Simulation summary

amorphous InGaZnO4 of low density (5.24 g/cm³), Zn atom (bonded to 3 O at 1.86 to 1.88 Å), defect-free, quenched sample 5; r²SCAN (remark: such values missed their lab check; a learned potential made the glass); ⁶⁷Zn quadrupole coupling C_Q (eQV_zz/h) 56.3 MHz; quadrupolar asymmetry parameter ηQ 0.25